Calculated properties

DFT (r2SCAN) gives an O atom (bonded to 2 Ga and 2 Zn; to 2 Ga and 1 Zn without the defect; 2.25 Å from the defect) at an O vacancy holding two H (charge 0; as two H on metals; the missing O was bonded to 1 Ga and 3 Zn; nearest metals Zn at 1.6 Å, Ga at 2.0 Å, Zn at 2.2 Å, Zn at 2.3 Å and Ga at 3.3 Å) in amorphous Ga-Zn mixed oxide with a molar Ga-to-Zn ratio of 1:5 (remark: such values missed their lab check; a learned potential made the glass) a quadrupole coupling C_Q of ¹⁷O of -4.63 MHz and a field-gradient asymmetry η of 0.42.

LAK on r2SCAN geometries predicts that an O atom (bonded to 1 In, 1 Ga and 2 Zn at 1.88 to 2.20 Å) in a-In–Ga–Zn–O with cation ratio In:Ga:Zn = 2:1:3 (defect-free, melt-quenched sample 4) (remark: such values missed their lab check; a learned potential made the glass) has a quadrupole coupling C_Q of ¹⁷O of -2.88 MHz.

HSE06 on r2SCAN geometries predicts that an O atom (bonded to 3 In; 3.08 Å from the defect) at an O vacancy holding one H (charge +1; as H on metal; the missing O was bonded to 3 In and 1 Ga; nearest metals Ga at 1.9 Å, In at 2.1 Å, In at 2.3 Å, In at 2.7 Å and In at 3.6 Å) in amorphous In-Ga mixed oxide with a molar In-to-Ga ratio of 1:2 (remark: such values missed their lab check; a learned potential made the glass) has a quadrupole coupling C_Q of ¹⁷O of 5.67 MHz.

DFT (r2SCAN) predicts that an O atom (bonded to 3 Ga; 2.72 Å from the defect) at an O vacancy (charge 0; the missing O was bonded to 3 Ga; nearest metals Ga at 1.5 Å, Ga at 1.7 Å, Ga at 2.9 Å, Ga at 3.0 Å and Zn at 3.5 Å) in amorphous Ga-Zn oxide (Ga:Zn = 5:1) (remark: such values missed their lab check; a learned potential made the glass) has a quadrupole coupling C_Q of ¹⁷O of 6.32 MHz and a field-gradient asymmetry η of 0.41.

LAK on r2SCAN geometries gives an O atom (bonded to 3 In; 3.76 Å from the defect) at interstitial H (charge -1; as H on metal; nearest metals Zn at 1.6 Å, Ga at 1.8 Å, In at 3.1 Å, In at 3.3 Å and In at 3.3 Å) in amorphous In-Ga-Zn oxide (In:Ga:Zn = 3:1:1) (remark: such values missed their lab check; a learned potential made the glass; usually not the lowest form at this charge) a quadrupole coupling C_Q of ¹⁷O of 5.21 MHz.

LAK on r2SCAN geometries gives an O atom (bonded to 1 In, 1 Ga and 1 Zn; 2.79 Å from the defect) at an O vacancy with one H 3.0 Å away (charge -1; as H on metal; the missing O was bonded to 1 In and 2 Zn; the metals nearest to the vacant site are In at 1.5 Å, Zn at 1.7 Å, Zn at 2.6 Å, Ga at 3.1 Å and Zn at 3.1 Å) in a-In–Ga–Zn–O with cation ratio In:Ga:Zn = 1:1:4 (remark: such values missed their lab check; a learned potential made the glass; metals trap two of the electrons, and in HSE06 such forms are almost never as stable as charge +1) a quadrupole coupling C_Q of ¹⁷O of 3.96 MHz.

HSE06 on r2SCAN geometries predicts that an O atom (bonded to 4 Zn; 2.83 Å from the defect) at an O vacancy holding one H (charge -1; as H on metal; the missing O was bonded to 1 Ga and 3 Zn; nearest metals Zn at 1.3 Å, Ga at 1.7 Å, Zn at 2.0 Å, Zn at 2.1 Å and Zn at 3.2 Å) in amorphous Ga-Zn mixed oxide with a molar Ga-to-Zn ratio of 1:2 (remark: such values missed their lab check; a learned potential made the glass; it may ionize in a larger cell; metals trap two of the electrons, and in HSE06 such forms are almost never as stable as charge +1) has a quadrupole coupling C_Q of ¹⁷O of 3.29 MHz.

LAK on r2SCAN geometries gives an O atom (bonded to 2 In and 2 Zn at 1.99 to 2.17 Å) in amorphous In-Zn oxide (In:Zn = 1:5) (defect-free, quenched sample 4) (remark: such values missed their lab check; a learned potential made the glass) a quadrupole coupling C_Q of ¹⁷O of 2.79 MHz.

LAK on r2SCAN geometries gives an O atom (bonded to 4 In at 2.11 to 2.25 Å) in a-In–Ga–Zn–O with cation ratio In:Ga:Zn = 10:1:1 (defect-free, melt-quenched sample 7) (remark: such values missed their lab check; a learned potential made the glass) a quadrupole coupling C_Q of ¹⁷O of 2.57 MHz.

DFT (r2SCAN) predicts that an O atom (bonded to 4 In; 3.26 Å from the defect) at interstitial H (charge -1; as H on metal; nearest metals In at 1.8 Å, In at 2.1 Å, In at 3.1 Å, Ga at 3.3 Å and Ga at 3.3 Å) in amorphous In-Ga mixed oxide with a molar In-to-Ga ratio of 1:1 (remark: such values missed their lab check; a learned potential made the glass; usually not the lowest form at this charge; includes a lasting rearrangement of the glass) has a quadrupole coupling C_Q of ¹⁷O of 2.00 MHz and a field-gradient asymmetry η of 0.79.

LAK on r2SCAN geometries gives an O atom (bonded to 4 In; 3.15 Å from the defect) at interstitial H (charge -1; as a hydroxyl; nearest metals Ga at 2.3 Å, In at 2.4 Å, In at 2.5 Å, In at 2.7 Å and In at 2.8 Å) in amorphous In-Ga mixed oxide with a molar In-to-Ga ratio of 2:1 (remark: such values missed their lab check; a learned potential made the glass; it may ionize in a larger cell; metals trap two of the electrons, and in HSE06 such forms are almost never as stable as charge +1) a quadrupole coupling C_Q of ¹⁷O of 1.42 MHz.

HSE06 on r2SCAN geometries gives an O atom (bonded to 3 In; to 2 In and 1 Zn without the defect; 3.13 Å from the defect) at interstitial H (charge -1; as H on metal; nearest metals Zn at 1.7 Å, In at 2.2 Å, In at 2.4 Å, Zn at 3.1 Å and In at 3.1 Å) in amorphous In-Zn mixed oxide with a molar In-to-Zn ratio of 5:1 (remark: such values missed their lab check; a learned potential made the glass; usually not the lowest form at this charge; includes a lasting rearrangement of the glass) a quadrupole coupling C_Q of ¹⁷O of 3.87 MHz.

LAK on r2SCAN geometries gives an O atom (bonded to 2 Ga and 1 Zn; 3.23 Å from the defect) at an O vacancy with one H 3.6 Å away (charge -1; as H on metal; the missing O was bonded to 1 Ga and 3 Zn; the metals nearest to the vacant site are Zn at 1.2 Å, Ga at 1.6 Å, Zn at 2.4 Å, Ga at 3.0 Å and Ga at 3.5 Å) in a-In–Ga–Zn–O with cation ratio In:Ga:Zn = 1:3:2 (remark: such values missed their lab check; a learned potential made the glass; metals trap two of the electrons, and in HSE06 such forms are almost never as stable as charge +1; the sign means little, as η is near 1) a quadrupole coupling C_Q of ¹⁷O of -5.12 MHz.

r2SCAN with semicore states predicts that an O atom (bonded to 1 In, 1 Ga and 1 Zn at 1.83 to 2.09 Å) in amorphous In-Ga-Zn oxide (In:Ga:Zn = 4:1:1) (defect-free, quenched sample 7) (remark: such values missed their lab check; a learned potential made the glass) has a quadrupole coupling C_Q of ¹⁷O of 4.61 MHz.

DFT (r2SCAN) gives an O atom (bonded to 2 In and 1 Ga; 3.83 Å from the defect) at interstitial H (charge +1; as a hydroxyl; nearest metals Ga at 2.4 Å, Ga at 2.5 Å, Ga at 3.2 Å, Ga at 3.2 Å and In at 3.5 Å) in a-In–Ga–Zn–O with cation ratio In:Ga:Zn = 2:3:1 (remark: such values missed their lab check; a learned potential made the glass; includes a lasting rearrangement of the glass) a quadrupole coupling C_Q of ¹⁷O of 4.61 MHz and a field-gradient asymmetry η of 0.58.

DFT (r2SCAN) predicts that an O atom (bonded to 1 Ga and 2 Zn; 2.71 Å from the defect) at an O vacancy with one H 3.6 Å away (charge -1; as H on metal; the missing O was bonded to 4 Zn; the metals nearest to the vacant site are Zn at 1.6 Å, In at 1.6 Å, Zn at 1.9 Å, Zn at 3.3 Å and Zn at 3.5 Å) in a-In–Ga–Zn–O with cation ratio In:Ga:Zn = 1:3:6 (remark: such values missed their lab check; a learned potential made the glass; metals trap two of the electrons, and in HSE06 such forms are almost never as stable as charge +1) has a quadrupole coupling C_Q of ¹⁷O of 4.34 MHz and a field-gradient asymmetry η of 0.10.

HSE06 on r2SCAN geometries predicts that an O atom (bonded to 1 In and 2 Ga; to 2 In and 1 Ga without the defect; 2.33 Å from the defect) at interstitial H (charge -1; as a hydroxyl; nearest metals Ga at 2.2 Å, In at 2.6 Å, Ga at 2.8 Å, Ga at 2.8 Å and Ga at 3.1 Å) in amorphous In-Ga mixed oxide with a molar In-to-Ga ratio of 1:5 (remark: such values missed their lab check; a learned potential made the glass; metals trap two of the electrons, and in HSE06 such forms are almost never as stable as charge +1; includes a lasting rearrangement of the glass) has a quadrupole coupling C_Q of ¹⁷O of 3.97 MHz.

HSE06 on r2SCAN geometries predicts that an O atom (bonded to 2 In and 2 Zn; 3.44 Å from the defect) at an O vacancy holding two H (charge 0; as two H on metals; the missing O was bonded to 2 In and 2 Zn; nearest metals In at 2.1 Å, Zn at 2.3 Å, In at 2.4 Å, Zn at 2.6 Å and Zn at 3.7 Å) in a-In–Ga–Zn–O with cation ratio In:Ga:Zn = 5:1:3 (remark: such values missed their lab check; a learned potential made the glass) has a quadrupole coupling C_Q of ¹⁷O of -1.25 MHz.

LAK on r2SCAN geometries gives an O atom (bonded to 3 In and 1 Ga at 1.95 to 2.36 Å) in a-In–Ga–Zn–O with cation ratio In:Ga:Zn = 3:2:1 (defect-free, melt-quenched sample 8) (remark: such values missed their lab check; a learned potential made the glass) a quadrupole coupling C_Q of ¹⁷O of 1.59 MHz.

HSE06 on r2SCAN geometries gives an O atom (bonded to 2 Ga and 1 Zn; 2.80 Å from the defect) at an O vacancy (charge +2; the missing O was bonded to 2 Ga and 1 Zn; nearest metals Ga at 2.0 Å, Ga at 2.1 Å, Zn at 2.5 Å, Ga at 3.3 Å and Ga at 3.4 Å) in amorphous Ga-Zn mixed oxide with a molar Ga-to-Zn ratio of 1:1 (remark: such values missed their lab check; a learned potential made the glass) a quadrupole coupling C_Q of ¹⁷O of 4.53 MHz.

DFT (r2SCAN) predicts that an O atom (bonded to 1 In and 2 Ga; 2.55 Å from the defect) at an O vacancy with one H 3.6 Å away (charge -1; as H on metal; the missing O was bonded to 2 In and 1 Zn; the metals nearest to the vacant site are Zn at 1.4 Å, Ga at 1.5 Å, In at 2.4 Å, Zn at 2.9 Å and Zn at 3.5 Å) in amorphous InGaZnO4 (cooled at 3 K/ps) (remark: such values missed their lab check; a learned potential made the glass; metals trap two of the electrons, and in HSE06 such forms are almost never as stable as charge +1) has a quadrupole coupling C_Q of ¹⁷O of 5.25 MHz and a field-gradient asymmetry η of 0.55.

HSE06 on r2SCAN geometries predicts that an O atom (bonded to 3 In and 1 Ga; to 3 In without the defect; 2.64 Å from the defect) at an O vacancy holding one H (charge -1; as H on metal; the missing O was bonded to 3 In and 1 Ga; nearest metals In at 2.2 Å, In at 2.6 Å, Ga at 2.7 Å, In at 2.8 Å and In at 3.3 Å) in a-In–Ga–Zn–O with cation ratio In:Ga:Zn = 5:1:6 (remark: such values missed their lab check; a learned potential made the glass; it may ionize in a larger cell; metals trap two of the electrons, and in HSE06 such forms are almost never as stable as charge +1) has a quadrupole coupling C_Q of ¹⁷O of 2.61 MHz.

r2SCAN with semicore states gives an O atom (bonded to 1 In and 2 Ga at 1.78 to 2.15 Å) in amorphous In-Ga-Zn oxide (In:Ga:Zn = 1:4:1) (defect-free, quenched sample 4) (remark: such values missed their lab check; a learned potential made the glass) a quadrupole coupling C_Q of ¹⁷O of 5.18 MHz.

DFT (r2SCAN) gives an O atom (of a hydroxyl; neighbours Ga at 1.90 Å (which has 5 O), Ga at 2.04 Å (6 O); H at 1.000 Å; 1.0 Å from the defect) at interstitial H (charge -1; as a hydroxyl; nearest metals Ga at 2.4 Å, Ga at 2.4 Å, Ga at 2.6 Å, Ga at 2.6 Å and Ga at 2.6 Å) in non-crystalline Ga2O3 (remark: such values missed their lab check; a learned potential made the glass; metals trap two of the electrons; includes a lasting rearrangement of the glass) a quadrupole coupling C_Q of ¹⁷O of -3.90 MHz and a field-gradient asymmetry η of 0.32.

LAK on r2SCAN geometries gives an O atom (bonded to 4 In; 2.97 Å from the defect) at interstitial H (charge -1; as H on metal; nearest metals In at 1.8 Å, In at 1.9 Å, Zn at 2.6 Å, In at 3.2 Å and Zn at 3.5 Å) in amorphous In-Zn mixed oxide with a molar In-to-Zn ratio of 2:1 (remark: such values missed their lab check; a learned potential made the glass; usually not the lowest form at this charge) a quadrupole coupling C_Q of ¹⁷O of 1.26 MHz.

LAK on r2SCAN geometries gives an O atom (bonded to 3 In; 3.47 Å from the defect) at interstitial H (charge -1; as H on metal; nearest metals In at 1.7 Å, In at 2.2 Å, In at 2.6 Å, In at 2.8 Å and In at 2.9 Å) in amorphous In2O3 (remark: such values missed their lab check; a learned potential made the glass; usually not the lowest form at this charge) a quadrupole coupling C_Q of ¹⁷O of 4.42 MHz.

HSE06 on r2SCAN geometries predicts that an O atom (neighbours Ga at 1.93 Å (which has 4 O), Zn at 1.97 Å (3 O), Zn at 1.99 Å (4 O), Zn at 2.05 Å (4 O); 2.57 Å from the defect) at an O vacancy holding one H (charge +1; as H on metal; the missing O was bonded to 2 In and 2 Zn; nearest metals Zn at 1.7 Å, In at 2.2 Å, In at 2.5 Å, Zn at 2.7 Å and Ga at 3.2 Å) in amorphous In-Ga-Zn oxide (In:Ga:Zn = 1:1:2) (remark: such values missed their lab check; a learned potential made the glass) has a quadrupole coupling C_Q of ¹⁷O of 2.77 MHz and a field-gradient asymmetry η of 0.43.

LAK on r2SCAN geometries predicts that an O atom (bonded to 1 In and 2 Zn at 1.87 to 2.11 Å) in amorphous In-Zn mixed oxide with a molar In-to-Zn ratio of 1:1 (defect-free, melt-quenched sample 5) (remark: such values missed their lab check; a learned potential made the glass) has a quadrupole coupling C_Q of ¹⁷O of 4.88 MHz.

LAK on r2SCAN geometries predicts that an O atom (bonded to 2 In and 2 Ga at 1.98 to 2.33 Å) in amorphous In-Ga-Zn oxide (In:Ga:Zn = 2:1:2) (defect-free, quenched sample 6) (remark: such values missed their lab check; a learned potential made the glass) has a quadrupole coupling C_Q of ¹⁷O of 1.76 MHz.

DFT (r2SCAN) gives an O atom (neighbours Zn at 2.00 Å (which has 4 O), Zn at 2.01 Å (4 O), Zn at 2.06 Å (4 O), In at 2.06 Å (4 O); 2.26 Å from the defect) at an O vacancy (charge +2; the missing O was bonded to 2 In and 2 Zn; nearest metals Zn at 2.2 Å, In at 2.5 Å, In at 2.6 Å, Zn at 2.7 Å and Zn at 3.1 Å) in amorphous In-Zn mixed oxide with a molar In-to-Zn ratio of 1:2 (remark: such values missed their lab check; a learned potential made the glass; the sign means little, as η is near 1) a quadrupole coupling C_Q of ¹⁷O of -1.65 MHz and a field-gradient asymmetry η of 0.86.